Calculated properties

α-cristobalite SiO₂(101) surface with 4.9 single silanols/nm², etch step (*NH)(*O)2SiF + HCl(g) → (*NH)(*O)SiClF + *OH (HCl breaking the Si-O back bond; NH in place of one of the site's O neighbours), simulation box with 1.63 nm² in-plane area
functional: rev-vdW-DF2//r2SCAN+rVV10
remark: not checked against measurements
adsorption energy E_ads before reaction (negative = exothermic): -0.33 eV
reaction energy from separated reactants to product: 0.81 eV
product energy relative to the separated reactants at the best site found: 0.13 eV

Si(110) surface with each topmost Si atom bonded to one H atom, etch step (*Si)Si(OH)3 + HF(g) → *SiH + SiF(OH)3(g) (HF breaking the last Si-Si back bond; once the site has reacted with 2 H2O), simulation box with 1.25 nm² in-plane area
functional: HSE06-D3(BJ)//r2SCAN+rVV10 with a ωB97M-V cluster correction
remark: not checked against measurements
adsorption energy E_ads before reaction (negative = exothermic): -0.46 eV